In3AlAs4 (P3m1, #156)
functional: PET-OMAD-S (machine-learned potential)
volume: 26.9 Å³ per atom

MgAgGaSe3 (Cm, #8)
functional: r2SCAN
formation energy: -0.82 eV per atom

SbGa3P3As (R3m, #160)
functional: PBEsol
formation energy: -0.13 eV per atom

MnGa4 (Im-3m)
functional: vdW-DF2
magnetic moment: 0.00 μB per atom

AgC2N3 (Pnma), +2% biaxial strain in the (001) plane, other dimensions held
functional: PBEsol
remark: without LO-TO splitting
highest zone-center phonon: 2336 cm⁻¹

Cu3Zn2Al (Cmmm)
functional: r2SCAN
remark: without LO-TO splitting
highest zone-center phonon: 307 cm⁻¹

YScPtPd (F-43m, #216)
functional: vdW-DF2
bulk modulus: 97 GPa

theta-Al2O3 (C2/m)
functional: DD-r2SCANH
calculated smallest direct gap: 8.766 eV
experiment: Al2O3 (α (sapphire), R-3c): band gap 8.8 eV

Y2NiZn (Amm2, #38)
functional: HISS
density of states within about 0.2 eV of the Fermi level: 0.672 states/eV per atom
mean Fermi velocity: 3.526 10⁵ m/s

IrTaO4 (I4_1md, #109)
functional: SevenNet-l3i5 (machine-learned potential)
lowest optical phonon at the zone centre (negative if imaginary): 98.39 cm⁻¹

Zr3TiPd2 (Amm2, #38)
functional: LDA (VWN)
remark: doubtful: it includes the strain energy of another functional's geometry
energy of mixing from Zr2Pd and Ti2Pd in the I4/mmm structure: 28.19 meV/atom

Sc2AlN3 (I4/mmm, #139), under biaxial strain of +2% in the (001) plane
functional: r2SCAN
volume: 10.8 Å³ per atom

Sc6N3S2O (C2/m, #12)
functional: SevenNet-l3i5 (machine-learned potential)
lowest optical phonon at the zone centre (negative if imaginary): 109.8 cm⁻¹

W2MoPt (P4/mmm, #123)
functional: LDA
volume: 15.0 Å³ per atom

GePb2SiC3Sn (P1, #1)
functional: PET-OMat-S (machine-learned potential)
volume: 18.6 Å³ per atom

WIr (P4/mmm, #123)
functional: PBEsol
formation energy: -0.30 eV per atom

CuAlSeS (Cc)
functional: SevenNet-0 (machine-learned potential)
transverse speed of sound in a polycrystal: 2.498 km/s
elastic Debye temperature: 305.5 K

ScGaAl2N4 (Cmmm, #65), P = 12 GPa
functional: r2SCAN
lattice constant a: 5.867 Å
lattice constant b: 8.307 Å
lattice constant c: 2.958 Å
density: 5.176 g/cm³
mean distance to the nearest neighbour: 2.058 Å
shortest distance from Ga to its first shell of neighbours: 2.033 Å

Hf3SSe5 (P3m1, #156)
functional: HSE06
calculated band gap: 1.18 eV

Ba4AgAs (P2/m, #10)
functional: rVV10
formation energy: -0.48 eV per atom

KNaO6At2 (R3)
functional: r2SCAN
remark: without LO-TO splitting
highest zone-center phonon: 717 cm⁻¹

Co2NiAl3 (C2/m), -3% biaxial strain in the (001) plane
functional: HSE06
volume: 11.4 Å³ per atom

Ti2InN (R-3m)
functional: SOGGA
formation energy: -1.21 eV per atom

Ni2Al (Cmc21)
functional: LDA
volume: 11.2 Å³ per atom